{"compound": "tetragonal La₁₂Sn₃Al", "space_group": "P4/mmm", "system": "lattice parameters set to La₁₂Zn₃Al values", "method": "DFT-LDA", "density of states N(E) averaged over approximately EF ± 0.4 eV [states/eV per atom]": 1.072}
{"compound": "hexagonal MnCrB₄", "space_group": "P6/mmm", "method": "DFT (r2SCAN)", "density of states N(E) averaged over approximately EF ± 0.4 eV [states/eV per atom]": 0.320, "spin polarisation of the electronic states near the Fermi level [%]": 34.26, "maximum spin magnetic moment on a single atom [Bohr magnetons]": 2.788}
{"compound": "orthorhombic V₅Rh₆Ni", "space_group": "Immm", "system": "uniaxial [100] strain of -1%", "method": "hybrid DFT (HSE06)", "density of states N(E) averaged over approximately EF ± 0.4 eV [states/eV per atom]": 0.552, "strain energy Es [meV/atom]": 0.864, "uniaxial stress σ (positive in tension) [GPa]": -1.827}
{"compound": "orthorhombic CaCu₂O₃", "space_group": "Pmmn", "system": "(001) biaxial strain, ε = +1%", "method": "hybrid DFT (HSE06)", "density of states N(E) averaged over approximately EF ± 0.4 eV [states/eV per atom]": 0.203, "strain energy Es [meV/atom]": 1.571, "mean in-plane stress (negative in compression) [GPa]": 1.971}